formula & symmetry & system & theory & remark & result \\
\hline
ScSbTe$_{3}$ & No. 156 & - & r2SCAN+D3(BJ) & - & hole effective mass (harmonic mean over directions) 0.742 m₀ \\
Pb2TiHfO6 & Pmm2 & -1% biaxial strain in the (001) plane & optB88-vdW & doubtful & hole effective mass (harmonic mean over directions) 0.520 m₀ \\
Sc$_{2}$AsPO$_{8}$ & No. 119 & (001) in-plane biaxial strain of +1.5%, no out-of-plane cell relaxation & r2SCAN & - & hole effective mass (harmonic mean over directions) 3.387 m₀; strain energy E$_{s}$ 4.242 meV atom⁻¹; mean biaxial stress (tension positive) 4.480 GPa \\
monoclinic Li2ZrO3 & C2/c & - & PBE & doubtful & hole effective mass (harmonic mean over directions) 1.492 m₀ \\
tetragonal lead(II) titanate & - & (110) plane strained biaxially by -1.6% & PBE+U & - & hole effective mass (harmonic mean over directions) 0.537 m₀; strain energy E$_{s}$ 4.236 meV atom⁻¹; mean biaxial stress (tension positive) -2.718 GPa \\
germanium(II) selenide & - & 2D slab & PBEsol & - & hole effective mass (harmonic mean over directions) 0.111 m₀; average in-plane Young's modulus Y$_{2D}$ 47.38 N/m \\
Cs2Sn2Cl3Br3 & Pmm2 & -2.4% biaxial strain in the (001) plane & r2SCAN & - & hole effective mass (harmonic mean over directions) 0.095 m₀; strain energy E$_{s}$ 4.533 meV atom⁻¹; mean biaxial stress (tension positive) -0.850 GPa \\
H-lanthanum orthoborate & - & - & PBEsol & - & hole effective mass (harmonic mean over directions) 1.401 m₀ \\